When the aqueous cleavage of the Si-F bond of SiF3-F by NH3 (3 further explicit waters, etchant at 1 mol/L, associative path) is calculated with DLPNO-CCSD(T)/CBS//B3LYP-D4 plus ωB97M-V/SMD solvation (remark: this method missed its lab check; the change with temperature is unreliable), the base-10 logarithm of the per-bond Eyring rate in s⁻¹ at 80 °C and an etchant concentration of 1 mol L⁻¹ is 0.4. When gaseous SiCl2Br⁺ (singlet, cation of: bromodichlorosilyl radical) is calculated with ωB97X-D3(BJ), the net atomic charge of silicon in the Hirshfeld scheme is 0.57 e, the charge on each chlorine atom by Hirshfeld partitioning is 0.12 e and the net atomic charge of bromine in the Hirshfeld scheme is 0.19 e. We ran rev-vdW-DF2//r2SCAN+rVV10 on the reaction MoCl5 → MoCl4* + Cl* at a full inhibitor layer of pyridine (bound by pyridine → C5H4N* + ½ H2; 4.7 per nm²) on bare Cu(111) (1.48 nm² cell) (remark: not checked against measurements; from a constrained structure, not a true saddle; the inhibitors move aside, over an unknown barrier; the top may be a constrained point on the way into the layer) and found that its apparent activation energy relative to the separated reactants is -0.48 eV and its ΔE_TS, inhibited minus uninhibited surface, each at its best site is 1.91 eV. We ran PBEsol on In/MgO(100) (single adatom, bare surface) (no reaction with the surface) (remark: the same calculation in r2SCAN+rVV10 missed its lab check) and found that its single-atom adsorption strength relative to the gas-phase atom (higher = more strongly bound) is 0.77 eV. We ran PBEsol on wurtzite GaN co-doped with Be (25% of cation sites) and Hf (25% of cation sites) (zero stress, one Ga24Be12Hf12N48 special quasirandom structure (SQS)) (remark: not checked against measurements) and found that its kt2 (electromechanical coupling) is 6.5 %. We ran RPBE on a single Au adatom on θ-TaN(0001), with a full layer of NH in the places of the next N (remark: the same calculation in r2SCAN+rVV10 missed its lab check on barriers; the program warned about an electronic state; an idealized termination) and found that its E_d (hopping, easiest direction) is 0.005 eV. We ran ωB97M-V//ωB97X-D3(BJ) on gaseous CuH(acac) (name: (acetylacetonato)hydridocopper) and found that its contribution of copper 3d atomic orbitals to the molecular orbital holding the excess electron in the relaxed anion is 59 %, its contribution of copper 4s atomic orbitals to the molecular orbital holding the excess electron in the relaxed anion is 19 %, its contribution of hydrogen 1s atomic orbitals to the molecular orbital holding the excess electron in the relaxed anion is 10 %, its contribution of oxygen 2p atomic orbitals to the molecular orbital holding the excess electron in the relaxed anion is 8 % and its excess-electron orbital RMS radius (optimised anion) is 1.4 Å. When the reaction CH3N(C)CH2CH2NC* → CH3N(C)CH2CHNC* + H* on Al/Co-terminated CoAl(110) is calculated with optB88-vdW//rev-vdW-DF2 (remark: not checked against measurements), the Δ_rE for separately adsorbed species is 0.11 eV. We ran PBEsol ΔSCF on r2SCAN+rVV10 geometries on a Zr atom (in a molecule with no bond to the surface; bonded to 4 N) of intact adsorbed Zr(NMe2)4 on CH3-functionalized a-SiO2 with 4.1 Si-CH3 sites per nm² (adsorbate coverage of 0.69 per nm²) (remark: its lab check passed, but had no case like this; one small patch, and a learned potential made the glass; its calibration, in a metal, may not carry over; less sure for a transition metal in a compound) and found that its Zr 3d5/2 XPS peak position on a binding-energy scale zeroed at the adsorbate-free surface's vacuum level and calibrated with one measured line is 184.23 eV. We ran r2SCAN on r2SCAN+rVV10 geometries on a C atom (bonded to 2 F and C, and to Si of the surface) of intact adsorbed hexafluorobutadiene on bare C54-TiSi2(001) (coverage 0.64 per nm²) (remark: the thin slab distorts; the surface is metastable, as it has a lower form; at best metastable, as a reacted form is lower) and found that its Bader effective charge of carbon in the ground state is 0.53 e, its C Bader charge (core-hole state, incl. hole charge) is -0.12 e and its number of electrons gained by the adsorbate on core-hole formation from Bader analysis, which overestimates the charge transfer is 0.86. When the gas-phase reaction AlH(CH3)2 → AlH(CH2) + CH4 is calculated with transition-state theory on CCSD(T)//PBE0-D3(BJ) with Lindemann falloff (remark: the same calculation in ωB97M-V missed its lab check on main-group rates), the log₁₀ of the unimolecular rate constant k_uni (s⁻¹) at 300 °C in 100 Pa of N2 is -16.7. When a coherent epitaxial Ta film on Rh(111) is calculated with rev-vdW-DF2 (remark: the same calculation in r2SCAN+rVV10 missed its lab check on wetting), the ΔE_f (ML 1) per atom vs. unstrained bulk metal, negative for wetting is 0.19 eV, the ΔE_f (ML 2) per atom vs. unstrained bulk metal is 0.26 eV, the ΔE_f (ML 3) per atom vs. unstrained bulk metal is 0.48 eV, the difference in surface energy between the 1 ML-covered and clean substrate, film atoms referenced to the bulk metal is 0.48 J/m², the binding energy per atom of the first monolayer relative to free atoms (positive = bound) is 8.07 eV and the energy cost per atom of placing the first monolayer in the second layer, with the substrate's top layer above it is -0.96 eV.